Computed values

A sheet of WMoO6 (-1.2% uniaxial strain along a shortest lattice vector) was studied in PW91 (remark: doubtful), where its CBM depth below vacuum equals 6.9 eV.